DFT results

Formula, Symmetry, System, Theory, Result
Cd2Si2AsP3, C2, -, DFT (PBEsol), bulk modulus B0 79 GPa
N-phase NaNbO3, -, "Cd-for-Na substitution, 1 in 8", SevenNet-0 (machine-learned potential), substitution energy 2.1 eV
(100) Zr2NbSi2 surface, P4/mbm, 10.3 Å film, PET-OMAD-S (machine-learned potential), E_surf 2.5 J/m²
MgHgI2, -, "(11-20)-oriented film, about 8 Å thick (on the ordered crystal's own axes), with Cl for the outermost I", DFT-LDA, VBM depth below vacuum 5.3 eV